First-principles data

cubic InF₃ (Pm3̄m, No. 221)
functional: PBEsol
energy of formation: -2.5 eV per atom
measured: InF3 (R-3c): formation enthalpy = -1189 kJ/mol, or -3.081 eV/atom

rhombohedral Hf₂ZrV₂O₁₀ (R3m, No. 160)
functional: PBEsol
energy of formation: -3.0 eV per atom

monoclinic InGaSiO₄ (C2/m, No. 12)
functional: MACE-MPA-0 (machine-learned potential)
energy of formation: -1.9 eV per atom

hexagonal KMnBO₃ (P6₃/mmc, No. 194)
functional: PBE+U
energy of formation: -2.4 eV per atom

Cd2PbP2 (P-4m2)
functional: vdW-DF-cx
energy of formation: 0.1 eV per atom

trigonal SnCdZnO₃ (P3m1, No. 156)
functional: PBEsol
energy of formation: -1.1 eV per atom

tetragonal TiTaO₄ (P4̄m2, No. 115)
functional: PBEsol
energy of formation: -2.8 eV per atom

monoclinic MoSn₂Se₆ (C2/m, No. 12)
functional: rVV10
remark: not the ground state
energy of formation: -0.3 eV per atom

orthorhombic Hf₂ZrCN₂ (Imm2, No. 44)
functional: PBE
energy of formation: -1.6 eV per atom

monoclinic GeZrO₄ (P2₁/m, No. 11)
functional: PBE
energy of formation: -2.4 eV per atom

trigonal In₅AlSb₆ (P3m1, No. 156)
functional: PBEsol
energy of formation: -0.1 eV per atom

Ta2Ge (P-3m1)
functional: MACE-MPA-0 (machine-learned potential)
energy of formation: 0.1 eV per atom

tetragonal W₂F₅ (P4/mmm, No. 123)
functional: PBEsol
energy of formation: -1.3 eV per atom

Co4HfZrNi4 (Cmmm)
functional: PBEsol
energy of formation: -0.1 eV per atom

tetragonal ordered Mg₀.₅Zn₀.₅SnO₂ (P4/nmm, No. 129)
functional: rVV10
energy of formation: -1.6 eV per atom

rhombohedral K₂Li₂AsBr (R3m, No. 160)
functional: PBE
energy of formation: -0.7 eV per atom

Y3TaO7 (Cmme)
functional: r²SCAN
remark: doubtful: it includes the strain energy of another functional's geometry
energy of formation: -3.5 eV per atom

orthorhombic Ga₂NP (Pmn2₁, No. 31)
functional: PET-OMat-S (machine-learned potential)
energy of formation: -0.3 eV per atom

GaAl2BAs4 (Pmm2)
functional: PBEsol
energy of formation: -0.2 eV per atom

SnZnTe2 (P-6m2)
functional: PBE+D3(BJ)
energy of formation: -0.1 eV per atom

tetragonal CsTlFBr (P4mm, No. 99)
functional: LDA
energy of formation: -1.9 eV per atom

triclinic NiFe₂IrO₆ (P1̄, No. 2)
functional: PBE+U
energy of formation: -1.3 eV per atom

trigonal ordered BaZr₀.₅Ti₀.₅S₃ (P3̄m1, No. 164)
functional: PET-OMat-S (machine-learned potential)
energy of formation: -1.7 eV per atom

rhombohedral Sc₂BiFeO₆ (R3, No. 146)
functional: PBEsol
energy of formation: -2.4 eV per atom

rhombohedral PbBi₂S₂Te₂ (R3m, No. 160)
functional: rev-vdW-DF2
energy of formation: -0.1 eV per atom

cubic perovskite KBiO3 (Pm-3m)
functional: PBEsol
remark: doubtful: it includes the strain energy of another functional's geometry
energy of formation: -1.1 eV per atom

orthorhombic SiHfS₄ (Cmmm, No. 65)
functional: PET-OMAD-S (machine-learned potential)
energy of formation: -0.9 eV per atom

Nb3AsP2 (Cm)
functional: LAK
remark: doubtful: it includes the strain energy of another functional's geometry
energy of formation: -0.9 eV per atom

rhombohedral ordered Zr₀.₅Ti₀.₅N (R3̄m, No. 166)
functional: PBEsol
energy of formation: -1.9 eV per atom

monoclinic K₂Fe₂Ta₄O₁₃ (C2/m, No. 12)
functional: PBE+U
energy of formation: -2.9 eV per atom

cubic Ti₃Cu (Pm3̄n, No. 223)
functional: PET-OMat-S (machine-learned potential)
energy of formation: -0.1 eV per atom

tetragonal Ba₃Zr₂S₇ (I4/mmm, No. 139)
functional: LAK
remark: doubtful: it includes the strain energy of another functional's geometry
energy of formation: -2.2 eV per atom